Calculations on a Cl atom (bonded to Hf, and to 3 Co of the surface; one of 2 alike) of intact adsorbed HfCp2Cl2 on clean (0001) surface of cobalt (θ = 1.19 nm⁻²) with r2SCAN on r2SCAN+rVV10 geometries yield a Bader charge on Cl in the ground state of -0.66 e, a Bader charge on Cl in the core-hole state, including the charge of the hole of -0.12 e and a number of electrons gained by the adsorbate on core-hole formation from Bader analysis, which overestimates the charge transfer of 0.60. With r2SCAN on r2SCAN+rVV10 geometries, we obtain for a Cl atom (in Cl4W; bonded to W, and to 2 Ru of the surface; Cl-W 2.75 Å, Cl-surface Ru 2.52 Å) of reacted WCl6 (split into Cl4W (on O and Ru) and 2 × Cl (on Ru)) on Ru(0001)-(2×2) with 0.25 ML of O in hcp sites (θ = 0.99 nm⁻²) (remark: other products may be lower) a Bader charge on Cl in the ground state of -0.48 e, a Bader charge on Cl in the core-hole state, including the charge of the hole of -0.01 e and a number of electrons gained by the adsorbate on core-hole formation from Bader analysis, which overestimates the charge transfer of 0.71.